Calculated properties

We ran rVV10 on AsOF (Cc) and found that its conduction-band effective mass is 0.75 m_e.
When C6Cl2N4S2 (P21/c) (at 6 GPa) is calculated with rVV10, the conduction-band effective mass is 1.21 m_e.
When Al2SeS (P21/m) is calculated with r²SCAN+D3(BJ) (remark: doubtful), the conduction-band effective mass is 0.45 m_e.
When Cd7S2Se2Te3 (R3m) is calculated with r²SCAN-L, the conduction-band effective mass is 0.09 m_e.
When CdHfO3 (R-3) (constrained to the CaHfO3 lattice) is calculated with DFT (LDA), the conduction-band effective mass is 0.41 m_e.
We ran rVV10 on C6H16Ga2Cl4N2 (P-1) (constrained to the C6H16Al2Cl4N2 lattice) and found that its conduction-band effective mass is 1.85 m_e.
When H2InCl5 (P1) (on the lattice of H2GaCl5) is calculated with rev-vdW-DF2, the conduction-band effective mass is 0.73 m_e.
When urea (CH4N2O) (P-42_1m) (pressurized to 6 GPa) is calculated with TASK, the conduction-band effective mass is 2.43 m_e.
We ran r²SCAN+D3(BJ) on tetragonal pentaerythritol (C5H12O4) (pressurized to 8 GPa) and found that its conduction-band effective mass is 0.82 m_e.
When Si2H7NS (Cc) is calculated with DFT-HSE06, the conduction-band effective mass is 0.68 m_e.
We ran DFT-r2SCAN on beta-CsPbBr3 (-1% uniaxial deformation along [001]) and found that its conduction-band effective mass is 0.24 m_e.
When 8H-SiC (under biaxial strain of -2.4% in the (11-20) plane, other dimensions fixed) is calculated with DFT-r2SCAN, the conduction-band effective mass is 0.37 m_e. When unstrained SiC (alpha, wurtzite, P63mc) is measured, the electron mass is 0.6 m_e (300 K).
When LaCuF6 (R-3m) is calculated with TASK (remark: doubtful), the conduction-band effective mass is 1.41 m_e.
When HgClI (P2_1/m) is calculated with r²SCAN-L, the conduction-band effective mass is 0.38 m_e.
When MgZrSe2 (P6_3/mmc) is calculated with WC (remark: doubtful: the gap is so narrow that the bands may be inverted), the conduction-band effective mass is 0.59 m_e.
When BaCaCd4As4 (Cmmm) is calculated with AK13, the conduction-band effective mass is 0.32 m_e.
When NaSnF2I (P2_1/m) is calculated with DFT (LDA), the conduction-band effective mass is 0.72 m_e.
We ran vdW-DF-C09 on Mg2Zn2Se3Te (C2) and found that its conduction-band effective mass is 0.14 m_e.
We ran rSCAN on Y2MnS4 (Fd-3m) (+3% uniaxial strain along [001], other dimensions held) and found that its conduction-band effective mass is 0.30 m_e.
We ran vdW-DF-cx on Rb2ScSbSe4 (P2/m) and found that its conduction-band effective mass is 0.35 m_e.
When HfO2 (Pbcn) (+0.75% uniaxial deformation along [001]) is calculated with GLLB-SC, the conduction-band effective mass is 1.07 m_e.
We ran MS0 on Pb4SnS4Te (I4mm) and found that its conduction-band effective mass is 0.21 m_e.
We ran DFT-PBEsol on stannite-type Cu2CdSiTe4 (ε_biax = +1.2% in the (110) plane) (remark: doubtful: the gap is so narrow that the bands may be inverted) and found that its conduction-band effective mass is 0.17 m_e.
We ran DFT-PBEsol on Mg4TiSnO8 (P-1) (-1% biaxial strain in the (001) plane) and found that its conduction-band effective mass is 0.92 m_e.
When Pb2Cd4Se3Te3 (Cm) is calculated with PBEsol+D3(BJ), the conduction-band effective mass is 0.31 m_e.
We ran r²SCAN+SOC on SnI3F (Pnma) (pressurized to 4.5 GPa) and found that its conduction-band effective mass is 0.37 m_e.
We ran DFT-PBEsol on CsGeH (P2_1/m) and found that its conduction-band effective mass is 0.19 m_e.
We ran OFR2 on K2PbMo2O8 (R-3m) (on the lattice of Tl2PbMo2O8) (remark: doubtful) and found that its conduction-band effective mass is 1.61 m_e.
We ran HSE06+D3(BJ) on Ca6SO2Br6 (P-31m) (constrained to the Ca6SO2Cl6 lattice) and found that its conduction-band effective mass is 0.62 m_e.
We ran DFT-PBEsol on LuTaO4 (Cmc2_1) (under uniaxial strain of +3% in the [001] direction, other dimensions fixed) and found that its conduction-band effective mass is 1.68 m_e.
We ran DFT-r2SCAN on CdAl4SbAs3Se (Pm) (+2.25% biaxial strain in the (100) plane) and found that its conduction-band effective mass is 0.12 m_e.
We ran PBEsol+D3(BJ)+SOC on SiSe2 (I4/mcm) and found that its conduction-band effective mass is 0.80 m_e.